Computed values

* tetragonal Cr<sub>2</sub>CoGe (P4/mmm, no. 123): optPBE-vdW formation energy 0.1 eV per atom
* tetragonal Tl<sub>8</sub>Al (I4/mmm, no. 139): mBEEF volume 29 Å³ per atom
* ScHf2NbO8 (I-4m2), on the lattice of AlHf2NbO8: DFT-r2SCAN calculated band gap 3.4 eV
* orthorhombic PtNiAg<sub>2</sub>Al<sub>6</sub> (Amm2, no. 38): DFT-PBEsol density of states within about 0.2 eV of the Fermi level 0.235 states/eV per atom
* orthorhombic Fe<sub>7</sub>Pt (Pmmm, no. 47), in the unit cell of Fe<sub>7</sub>Ni: DFT (LDA) magnetic moment 2.1 μB per atom
* Heusler UNi<sub>2</sub>In, +2.4% isotropic strain within the (001) plane: DFT (LDA) density of states within about 0.2 eV of the Fermi level 1.506 states/eV per atom, mean Fermi velocity 1.794 10⁵ m/s, energy relative to the unstrained cell 14.90 meV/atom, mean in-plane stress, positive in tension 6.196 GPa
* orthorhombic SrCu<sub>2</sub>O<sub>3</sub> (Pmmn, no. 59), (010) biaxial strain, ε<sub>∥</sub> = +1.6%, ε<sub>⊥</sub> = 0: DFT-PBEsol mean distance to the nearest neighbour 2.010 Å, shortest distance from O to its first shell of neighbours 1.884 Å, longest distance from O to its first shell of neighbours 1.993 Å
* K2ZrTaN6 (I4/mmm): DFT-PBEsol density of states within about 0.4 eV of the Fermi level 1.015 states/eV per atom
* rhombohedral RbYbSe<sub>2</sub> (R-3m, no. 166): SevenNet-0 (machine-learned potential) (remark: doubtful: it relaxed to a cell whose proportions differ from the given one's by over 8%) volume 33 Å³ per atom
* tetragonal Ba<sub>2</sub>TaGeO<sub>6</sub> (P4/mmm, no. 123): MS-PBEl density of states within about 0.2 eV of the Fermi level 0.073 states/eV per atom
* hexagonal NbCo<sub>2</sub> (P6<sub>3</sub>/mmc, no. 194), -1% [0001] uniaxial strain: HISS density of states within about 0.4 eV of the Fermi level 0.375 states/eV per atom, spin polarisation near the Fermi level 10.06 %, largest spin moment on one atom 2.103 μB
* Ir7Cd (Fm-3m), on the lattice of Ir7Ga: SCAN calculated band gap 0.0 eV
* ZnSiCl6 (R-3): DFT-HSE06 formation energy -1.0 eV per atom
* tetragonal LaAsSb (P4/nmm, no. 129): TM (remark: doubtful) density of states within about 0.2 eV of the Fermi level 0.697 states/eV per atom
* rhombohedral B<sub>5</sub>P<sub>2</sub>As<sub>2</sub>Sb (R3m, no. 160): DFT-PBEsol electron effective mass 0.31 electron masses
* tetragonal NpPSe (P4/nmm, no. 129): WC density of states within about 0.2 eV of the Fermi level 1.973 states/eV per atom, spin polarisation near the Fermi level 89.52 %, largest spin moment on one atom 3.266 μB
* monoclinic C<sub>26</sub>H<sub>10</sub>F<sub>4</sub>S<sub>4</sub> (P2<sub>1</sub>/c, no. 14), at 0.5 GPa: rev-vdW-DF2 electron effective mass 8.65 electron masses
* MgCoC4N4Se4 (I-4): MACE-MPA-0 (machine-learned potential) lowest optical phonon at the zone centre (negative if imaginary) 35.84 cm⁻¹
* monoclinic Hg<sub>2</sub>Ge<sub>2</sub>PAs<sub>3</sub> (C2, no. 5): DFT-r2SCAN formation energy 0.0 eV per atom
* tetragonal LaLuAl<sub>2</sub>O<sub>6</sub> (P4/mmm, no. 123), at 12 GPa: TPSS calculated band gap 3.3 eV
* Mn4CoAl5 (P4/mmm), +1% biaxial strain in the (001) plane, other dimensions held: PBEsol+DMFT largest lasting moment of a d shell in the paramagnet 2.626 μB, largest instantaneous moment of a d shell 3.011 μB
* tetragonal Nb<sub>2</sub>Al (I4/mmm, no. 139): DFT-HSE06 elastic constant C13 107.1 GPa, elastic constant C33 184.5 GPa, elastic constant C44 16.42 GPa, Poisson's ratio (Hill average) 0.416, longitudinal speed of sound in a polycrystal 5.240 km/s, transverse speed of sound in a polycrystal 1.988 km/s
* trigonal Ru<sub>3</sub>Co<sub>4</sub>Sn<sub>2</sub> (P-3m1, no. 164): PET-OMat-S (machine-learned potential) (remark: not the ground state) lowest optical phonon at the zone centre (negative if imaginary) 64.56 cm⁻¹
* VMnFeGa (P42/mmc): DFT-PBEsol volume 11 Å³ per atom
* monoclinic C<sub>6</sub>H<sub>14</sub>O<sub>5</sub> (C2, no. 5), at 3 GPa: vdW-DF3-opt1 calculated smallest direct gap 6.171 eV
* tetragonal NbCu<sub>2</sub>Al (P4/mmm, no. 123): AM05 (remark: doubtful) density of states within about 0.2 eV of the Fermi level 0.536 states/eV per atom, mean Fermi velocity 5.423 10⁵ m/s
* orthorhombic CeRuFe (Imma, no. 74): DFT-PBEsol density of states within about 0.2 eV of the Fermi level 1.374 states/eV per atom, spin polarisation near the Fermi level -33.01 %, largest spin moment on one atom 1.842 μB
* tetragonal TaPd (P4/nmm, no. 129): DFT-r2SCAN volume 16 Å³ per atom
* trigonal Hf<sub>4</sub>TiS<sub>5</sub>Se<sub>5</sub> (P3m1, no. 156): r2SCAN+D3(BJ) (remark: doubtful: the gap is so narrow that the bands may be inverted) electron effective mass 1.18 electron masses
* D019 Ti<sub>3</sub>Sn (P6<sub>3</sub>/mmc, no. 194): PET-OMAD-S (machine-learned potential) volume 17 Å³ per atom
* CN2OSe2 (P212121): Hartree-Fock calculated smallest direct gap 8.386 eV
* tetragonal Mg<sub>3</sub>Ag<sub>2</sub>P<sub>2</sub>S (P4/mmm, no. 123), at 16 GPa: DFT-r2SCAN density of states within about 0.2 eV of the Fermi level 0.391 states/eV per atom